Simulation summary

Calculations on Zn substituting for Ti in L12 TiCo3 (Pm-3m) (1 in 8) with r²SCAN (remark: doubtful) yield a unit-cell parameter a of 3.587 Å, an average nearest-neighbor distance at the 12-coordinate dopant site of 2.518 Å and a relative change in volume per atom of 0.046 %.
Calculations on the TaCu$_{2}$Al(110) surface (P4mm, tetragonal) (9.9 Å film) with WC yield a N(E) within ~0.2 eV of E$_{F}$ of 0.523 states/eV per atom.
Calculations on Mg at the Cu position (Mg$_{Cu}$) in Cu$_{2}$SnTe$_{3}$ (Cm, monoclinic) (1 in 10) with r2SCAN+SOC yield a N(E) within ~0.4 eV of E$_{F}$ of 0.289 states/eV per atom.
Calculations on a (10$\bar{1}$0) slab of Pd$_{6}$InBi$_{2}$ (about 13 Å thick (on the ordered crystal's own axes), with Ag for the outermost Pd) with r²SCAN yield a work function of 4.24 eV.
Calculations on the BaCa$_{6}$(11$\bar{2}$0) surface (R$\bar{3}$, rhombohedral) (8.2 Å film) with MACE-MPA-0 (machine-learned potential) yield a specific surface energy of 0.43 J m-2.
With r²SCAN, we obtain for the (110) surface of Ti3FeN (Cmcm) (8.6 Å film) an average distance from each atom to its closest neighbor of 2.064 Å, a z$_{max}$ − z$_{min}$ of the slab's atomic positions of 7.462 Å and a smallest interatomic separation of 1.948 Å.
With r2SCAN+D3(BJ), we obtain for neutral Li in an interstitial position (Li$_{i}$) in TiSiO$_{4}$ (F$\bar{4}$3m, cubic) (24-atom cell) a net spin magnetization integrated over the cell of 1 Bohr magnetons and a largest on-site spin moment of 0.189 Bohr magnetons.
Calculations on a neutral Ge-on-Si antisite (Ge$_{Si}$) (site 2 of 2) in Ti$_{5}$Pt$_{5}$Ge$_{2}$Si$_{3}$ (Imm2, orthorhombic) (30-atom cell) with CAM-B3LYP yield a calculated largest E$_{g}$ near the Fermi energy of 4.281 eV and a calculated energy separation between the highest filled and lowest empty states of 4.281 eV.